First-principles data

HSE06 predicts that Fe3Se7 in C2/c has a theoretical band gap of 0.61 eV.

HSE06+D3 gives CaIn2Se4 in Pnma a theoretical band gap of 1.63 eV.

r²SCAN0 gives BaCaO2 in Pnma a theoretical band gap of 5.27 eV.

HSE06 predicts that Ba8Cr7ThF48 in R-3 has a theoretical band gap of 2.96 eV.

HSE06 gives TaMo2Te5I in Pmmn a theoretical band gap of 1.13 eV.

DD-RSH-CAM with spin-orbit coupling predicts that orthorhombic SrZrO3 in Pnma has a theoretical band gap of 6.59 eV.

DD-r²SCANH with spin-orbit coupling predicts that Hg5Cd12SnSe6S12 in Cm has a theoretical band gap of 1.16 eV.

HSE06 predicts that W3Si4As2 in I4/mmm has a theoretical band gap of 0.00 eV.

an optimally tuned hybrid with spin-orbit coupling gives Hf2GeSiO8 in I-4m2 a theoretical band gap of 7.88 eV.

r²SCAN+rVV10 gives CsRhPdSb2 in I-4m2 a theoretical band gap of 0.00 eV.

HSE06 predicts that EuHf17(CN2)9N17F in P3m1 has a theoretical band gap of 1.50 eV.

r2SCAN predicts that Os3IrAl5Si in P4mm has a theoretical band gap of 0.00 eV.

r2SCAN predicts that ThRu3 in P4/mbm has a theoretical band gap of 0.00 eV.

HSE06 gives GaAl2Te3 in C2/m a theoretical band gap of 1.99 eV.

HSE06 gives La3NiAlO7 in P6_3 a theoretical band gap of 4.55 eV.

HSEsol predicts that Na2Ba3H4SBr2 in I4/mmm has a theoretical band gap of 3.50 eV.

r2SCAN predicts that Y9C3O2NF6 in P1 has a theoretical band gap of 0.00 eV.

G0W0 with spin-orbit coupling gives Pb2MoO4(SO4) in I-4 a theoretical band gap of 4.76 eV.

GW (G0W0@r²SCAN) predicts that Zr7SnO16 in P-1 (start: r²SCAN) has a theoretical band gap of 5.15 eV.

r2SCAN predicts that ScTaGe in P4/nmm has a theoretical band gap of 0.00 eV.

HSE06 predicts that Sc2AuN in R-3m has a theoretical band gap of 0.00 eV.

r2SCAN gives RaMgSi in P4/nmm a theoretical band gap of 0.00 eV.

HSE06 gives Li12HgCd5S12 in P-42m a theoretical band gap of 2.63 eV.

r²SCAN+rVV10 gives Ba2ZnWO6 in P-3m1 a theoretical band gap of 3.33 eV.